Computed values

- Cl replacing Cu at the Σ5 [001](210) symmetrical tilt boundary of fcc Cu, one Cl atom per 0.14 nm² of GB area, tension normal to the GB at 0 K, lateral lattice parameters fixed, 30-site bicrystal, minimum width 3.6 Å, GB spacing 12 Å: DFT (PBEsol) (remark: not checked against measurements; the boundary with Cl gave way in part first, so it may depend much on the loading steps) segregation-induced change in ideal GB tensile strength relative to the clean GB -29.8 %